Computed values

Formula, Symmetry, Case, Theory, Result, measured
bismuth trioxide, #220, without spin polarization, r2SCAN, density 7.07 g/cm³; cohesive energy 3.74 eV/atom, "Bi2O3 (P21/c): cohesive energy = 3.61 eV per atom (heats of formation); Bi2O3 (α (bismite), P21/c): density = 9.37 g/cm³ (calculated from unit cell, X-ray density)"
Rb₃Mn₂F₇, #139, -, r²SCAN+U+rVV10, density 4.21 g/cm³; energy above competing phases 0 meV/atom, -
Berthollet's salt phase I, -, -, PBE, density 2.15 g/cm³; energy above competing phases 65 meV/atom; cohesive energy 3.07 eV/atom, "density = 2.32 g/cm³ (monoclinic, specific gravity)"
Co₇Ni, #187, -, PBE, density 9.02 g/cm³; energy above competing phases 3 meV/atom; cohesive energy 5.00 eV/atom; states at Fermi level 0.93 per eV per atom, -
Rb₃BiCl₆, #225, -, r²SCAN+rVV10, density 3.03 g/cm³; energy above competing phases 102 meV/atom; cohesive energy 3.12 eV/atom, "Rb3BiCl6 (phase not stated): density = 3.24 g/cm³ (298 K, pycnometry)"
V2AlB6, C2/m, -, PBE, density 4.45 g/cm³; energy above competing phases 34 meV/atom; cohesive energy 6.22 eV/atom; states at Fermi level 0.36 per eV per atom, -
Ba₂Ta₄Se₅S₃, #8, -, r²SCAN+rVV10, density 7.50 g/cm³; energy above competing phases 26 meV/atom; cohesive energy 5.76 eV/atom, -
magnesium silicofluoride, #149, -, r2SCAN, density 3.37 g/cm³; energy above competing phases 32 meV/atom; cohesive energy 5.04 eV/atom, -
Li₂PdGe₂, #141, -, r2SCAN, density 5.57 g/cm³; energy above competing phases 26 meV/atom; cohesive energy 3.44 eV/atom; states at Fermi level 0.31 per eV per atom, -
Mn2Co4GeSi, P4/mmm, -, PBE, density 8.09 g/cm³; energy above competing phases 1 meV/atom; cohesive energy 4.85 eV/atom; states at Fermi level 0.32 per eV per atom, -
ScCuAl, #63, -, r2SCAN, density 4.64 g/cm³; energy above competing phases 28 meV/atom; cohesive energy 4.30 eV/atom; states at Fermi level 0.73 per eV per atom, -
Pb(OH)₄, #9, -, r²SCAN+rVV10, density 5.64 g/cm³; cohesive energy 3.65 eV/atom, -
NaMn₂O₃(OH), #2, -, r²SCAN+U+rVV10, density 3.90 g/cm³, -
DyCu4Pb, F-43m, -, r2SCAN, density 10.65 g/cm³; energy above competing phases 129 meV/atom; states at Fermi level 0.45 per eV per atom, -
TaTe₂Br₆, #2, -, r2SCAN, density 4.15 g/cm³; energy above competing phases 18 meV/atom; cohesive energy 3.04 eV/atom, -
Lu₂MnAu₂, #127, -, r2SCAN, density 12.21 g/cm³; cohesive energy 4.39 eV/atom; states at Fermi level 0.914 per eV per atom, -